Computed values

With r2SCAN+SOC, we obtain for C11H19ClNNbOSi (#2) an energy separation of the spin-split valence bands of 0.00 meV, a linear spin-splitting coefficient for holes of 0.00 eV Å, a spin-orbit-induced spin splitting in the conduction band of 0.00 meV and a linear spin-splitting coefficient of the conduction band of 0.00 eV Å. Calculations on ZnSnWO6 (#163) with r2SCAN+SOC yield an energy separation of the spin-split valence bands of 0.00 meV, a linear spin-splitting coefficient for holes of 0.00 eV Å, a spin-orbit-induced spin splitting in the conduction band of 0.00 meV and a linear spin-splitting coefficient of the conduction band of 0.00 eV Å. Calculations on BaSn2O3 (#12) with r2SCAN+SOC yield an energy separation of the spin-split valence bands of 0.00 meV, a linear spin-splitting coefficient for holes of 0.00 eV Å, a spin-orbit-induced spin splitting in the conduction band of 0.00 meV and a linear spin-splitting coefficient of the conduction band of 0.00 eV Å. Calculations on tetragonal zircon BiVO4 (I41/amd) with r2SCAN+SOC yield an energy separation of the spin-split valence bands of 0.00 meV, a linear spin-splitting coefficient for holes of 0.00 eV Å, a spin-orbit-induced spin splitting in the conduction band of 0.00 meV and a linear spin-splitting coefficient of the conduction band of 0.00 eV Å. With r2SCAN+SOC, we obtain for Zr2Ir2SbAs (Pm) an energy separation of the spin-split valence bands of 0.00 meV, a linear spin-splitting coefficient for holes of 0.08 eV Å, a spin-orbit-induced spin splitting in the conduction band of 0.00 meV and a linear spin-splitting coefficient of the conduction band of 0.09 eV Å. With r2SCAN+SOC, we obtain for K2YInCl6 (#146) an energy separation of the spin-split valence bands of 0.00 meV, a spin-orbit-induced spin splitting in the conduction band of 46 meV and a linear spin-splitting coefficient of the conduction band of 0.34 eV Å. With r2SCAN+SOC, we obtain for Tl6BrCl5 (#12) an energy separation of the spin-split valence bands of 0.00 meV, a linear spin-splitting coefficient for holes of 0.00 eV Å, a spin-orbit-induced spin splitting in the conduction band of 0.00 meV and a linear spin-splitting coefficient of the conduction band of 0.00 eV Å. With r2SCAN+SOC, we obtain for KGaH2 (#62) an energy separation of the spin-split valence bands of 0.00 meV, a linear spin-splitting coefficient for holes of 0.00 eV Å, a spin-orbit-induced spin splitting in the conduction band of 0.00 meV and a linear spin-splitting coefficient of the conduction band of 0.00 eV Å.